The reaction O-H* + MoO2Cl2 → O-MoO2Cl* + HCl at a full inhibitor layer of aniline (bound by aniline + OH* → C6H6N* + H2O; 4.2 per nm²) on a-HfO2 slab with 6.7 surface OH per nm² (1.19 nm² cell, gas at 10 Pa) was studied in transition-state theory on HSE06-D3(BJ)//r2SCAN+rVV10 (remark: not checked against measurements; an unconfirmed saddle; one patch of a glass that a learned potential made; with estimated vibrations), where its Arrhenius activation energy of the reaction from the adsorbed state (400 °C) equals 0.69 eV, its log10 of the rate constant of the reaction from the adsorbed state in s⁻¹ (400 °C) equals 5.5 and its log10 of the reaction probability per collision (400 °C) equals -7.7.
The reaction O-H* + SiMe2(nBu)(NMe2) → O-SiMe2(nBu)* + HNMe2 (SiMe2(nBu)(NMe2) = butyl(dimethylamino)dimethylsilane) on methylated a-SiO2 representing SiOCH, with surface densities of 2.8 nm⁻² for Si-CH3 and 1.4 nm⁻² for OH (1.45 nm² cell, gas at 10 Pa) was studied in transition-state theory on HSE06-D3(BJ)//r2SCAN+rVV10 (remark: r2SCAN+rVV10 missed its lab check on sticking probabilities; one patch of a glass that a learned potential made; the slab may have a lower form), where its Arrhenius activation energy of the reaction from the adsorbed state (250 °C) equals 0.68 eV, its log10 of the rate constant of the reaction from the adsorbed state in s⁻¹ (250 °C) equals 4.8, its log10 of the reverse rate constant in s⁻¹ (250 °C) equals -1.7 and its log10 of the reaction probability per collision (250 °C) equals -4.3.
Within transition-state theory on rev-vdW-DF2//r2SCAN+rVV10, the reaction N-H* + Mo(NMe2)4 → N-Mo(NMe2)3* + HNMe2 (Mo(NMe2)4 = tetrakis(dimethylamido)molybdenum) at a full inhibitor layer of acetic acid (bound by AcOH + NH2* → C2H3O2* + NH3; 4.3 per nm²), less one molecule per cell, on amorphous Si3N4 surface with 4.3 NH2 nm⁻² and 4.3 NH nm⁻² (1.16 nm² cell, gas at 10 Pa) (remark: not checked against measurements; its edge-sharing tetrahedra may be unusually reactive; one patch of a glass that a learned potential made; the slab has a lower form; with estimated vibrations) is found to have a Arrhenius activation energy of the reaction from the adsorbed state (250 °C) of 1.71 eV, a log10 of the rate constant of the reaction from the adsorbed state in s⁻¹ (250 °C) of -6.6 and a log10 of the reaction probability per collision (250 °C) of -19.9.
The reaction PhNMe2 → C8H10N* + H* (by C-H scission; PhNMe2 = N,N-dimethylaniline) on clean (110) facet of W (1.13 nm² cell, gas at 10 Pa) was studied in transition-state theory on r2SCAN+rVV10 (remark: this method missed its lab check on sticking probabilities), where its Arrhenius activation energy of the reaction from the adsorbed state (250 °C) equals 0.69 eV, its log10 of the prefactor of the reaction from the adsorbed state in s⁻¹ (250 °C) equals 13.0, its log10 of the rate constant of the reaction from the adsorbed state in s⁻¹ (250 °C) equals 6.4, its log10 of the reverse rate constant in s⁻¹ (250 °C) equals -2.4 and its log10 of the reaction probability per collision (250 °C) equals 0.0.
The reaction Ru(tmm)(CO)3 → Ru(tmm)(CO)2* + CO* (Ru(tmm)(CO)3 = tricarbonyl(trimethylenemethane)ruthenium) at a full inhibitor layer of iodoethane (bound by EtI → C2H4* + I* + ½ H2; 2.5 per nm²), less one molecule per cell, on clean (0001) facet of Ru (1.57 nm² cell, gas at 10 Pa) was studied in transition-state theory on optB88-vdW//r2SCAN+rVV10 (remark: not checked against measurements; from a constrained structure, not a true saddle; the inhibitors move aside, over an unknown barrier; with estimated vibrations), where its Arrhenius activation energy of the reaction from the adsorbed state (250 °C) equals 0.36 eV, its log10 of the rate constant of the reaction from the adsorbed state in s⁻¹ (250 °C) equals 9.6, its log10 of the reverse rate constant in s⁻¹ (250 °C) equals 11.1 and its log10 of the forward rate per site in s⁻¹, ignoring the reverse reaction (250 °C) equals 4.2.
The reaction O-H* + AlMe3 → O-AlMe2* + CH4 (AlMe3 = trimethylaluminium) at a full inhibitor layer of (dimethylamino)trimethylsilane (bound by SiMe3(NMe2) + H* → SiC3H9* + C2H7N; 2.7 per nm²) on a-Al2O3 slab with 7.2 surface OH per nm² (1.11 nm² cell, gas at 10 Pa) was studied in transition-state theory on HSE06-D3(BJ)//r2SCAN+rVV10 (remark: not checked against measurements; one patch of a glass that a learned potential made; the slab has a lower form; with estimated vibrations), where its Arrhenius activation energy of the reaction from the adsorbed state (250 °C) equals 0.56 eV, its log10 of the rate constant of the reaction from the adsorbed state in s⁻¹ (250 °C) equals 7.7, its log10 of the reverse rate constant in s⁻¹ (250 °C) equals -8.6, its Arrhenius activation energy of desorption of the gaseous product (250 °C) equals 0.05 eV, its log10 of the rate constant of desorption of the gaseous product in s⁻¹ (250 °C) equals 12.6 and its log10 of the reaction probability per collision (250 °C) equals -4.0.
Within transition-state theory on optB88-vdW//r2SCAN+rVV10, the reaction Hf(NO3)4 → HfN4O12* (with its ring open) at a full inhibitor layer of aniline (bound by aniline → C6H6N* + ½ H2; 5.4 per nm²), less one molecule per cell, on bare Cu(111) (1.48 nm² cell, gas at 10 Pa) (remark: not checked against measurements; from a constrained structure, not a true saddle; the top may be a constrained point on the way into the layer; with estimated vibrations) is found to have a Arrhenius activation energy of the reaction from the adsorbed state (250 °C) of 2.01 eV, a log10 of the rate constant of the reaction from the adsorbed state in s⁻¹ (250 °C) of -6.0, a log10 of the reverse rate constant in s⁻¹ (250 °C) of -4.0 and a log10 of the forward rate per site in s⁻¹, ignoring the reverse reaction (250 °C) of -14.4.